Computed values

- Ba<sub>6</sub>SrTh(BO<sub>3</sub>)<sub>6</sub> (space group R-3): PBE0 average volume per atom 15.4 Å^3/atom
- LiSr<sub>4</sub>CeCd<sub>4</sub>As<sub>7</sub> (space group R3m), temperature: 300: HSE06 component of the lattice thermal conductivity tensor along c at room temperature (DFT-HSE06, BTE) 1.36 W/mK
- Ti<sub>4</sub>Nb<sub>2</sub>GaAlH<sub>2</sub> (space group C2): r2SCAN average volume per atom 13.8 Å^3/atom
- ordered Hf<sub>0.25</sub>Ti<sub>0.75</sub>Nb (space group P-4m2): PBEsol magnetic moment per atom 0.00 μB per atom